1. a free-standing (-201) film of 6 cation layers cut from β (C2/m) Ga2O3, indexed on a 12.2 × 3.0 × 5.8 Å cell, 2×1 cell, with 2 H2O taken up on each face per 45 Å² cell: LDA on r2SCAN+rVV10 geometries (remark: not checked against measurements) energy relative to the bulk β (C2/m) phase and free H2O at 0 K -20.1 meV per cation